Simulation summary

rock-salt magnesium oxide, Pd-for-Mg substitution (PdMg), N↑ − N↓ equivalent to 1 μB at q = +1 and 2 μB at q = 0 by DFT-r2SCAN (remark: this method missed its lab check) -> (+/0) thermodynamic transition level above the valence band edge 1.61 eV, (+/0) thermodynamic transition level below the conduction band edge 4.08 eV
diamond cubic Si [Fd-3m], As on Si's site next to As on Si's site, net spin 0 μB at charge +2 and 1 μB at charge +1 by DD-r²SCAN (remark: the pair isn't bound at some charges) -> (2+/+) thermodynamic transition level above the valence band edge 0.46 eV, (2+/+) thermodynamic transition level below the conduction band edge 0.69 eV
wurtzite aluminum nitride [P63mc, #186], Zr-for-Al substitution neighboring a Zn-for-Al substitution (ZrAl–ZnAl), ground-state structure at each charge state q by DFT-r2SCAN (remark: not checked against measurements) -> (+/0) thermodynamic transition level above the valence band edge 0.08 eV, shift per unit pressure of the (+1/0) defect level measured from the valence band edge, ET − EV 0 meV/GPa, linear pressure coefficient of E_CBM − ε(+1/0) 42 meV/GPa
HZO [P21, #4], Pd-for-Zr substitution (PdZr), atomically ordered alloy by G0W0 from r²SCAN + r²SCAN relaxation energies (remark: less sure for a partly filled d or f shell; the host's gap may be too narrow; not converged with the cell's size; not checked against measurements) -> (2+/0) thermodynamic transition level above the valence band edge 0.69 eV, (0/-) thermodynamic transition level above the valence band edge 2.06 eV, (-/2-) thermodynamic transition level above the valence band edge 2.82 eV, (2-/3-) thermodynamic transition level above the valence band edge 3.82 eV, (3-/4-) thermodynamic transition level above the valence band edge 4.29 eV